First-principles data

At the r2SCAN level, orthorhombic Ca3Rh2Sb3 (Cmcm, orthorhombic) shows a N(EF) with SOC of 0.45 per eV per atom.

At the r2SCAN level, tetragonal YHfRh2 (P4/mmm, tetragonal) shows a L* value of 70, a CIE 1976 a* coordinate of 2, a CIELAB b* of 4 and a CIE 1976 a,b chroma of 4.

According to r2SCAN, LaAu2Sn2 (P4/nmm) has a Sn 5s orbital occupancy per atom of 1.5, an occupied Sn 5s band centre relative to EF of -7.68 eV, a Sn 5p orbital occupancy per atom of 2.9 and an occupied Sn 5p band centre relative to EF of -3.34 eV.

According to r2SCAN, tetragonal SrPdN (P4_2/mmc, tetragonal) has a mean Bader charge on strontium atoms of 1.46 e, a mean Bader charge on palladium atoms of -0.13 e and a mean Bader charge on nitrogen atoms of -1.33 e.